Computed values

Crystal	Space group	Case	Method	Minimum Ru–Ru nearest-neighbor distance [Å]	Closest Ru···Al contact [Å]	Minimum Al–Al nearest-neighbor distance [Å]
Al3Ru2	I4/mmm	Al lattice sites left vacant at random, 3.0 per 100 lattice sites, or 5% of the Al sites	PBEsol	2.52	2.46	2.59
ruthenium monoaluminide (RuAl)	Pm-3m	Ru lattice sites left vacant at random, 6.1 per 100 lattice sites, or 12% of the Ru sites	PBEsol	2.89	2.49	2.85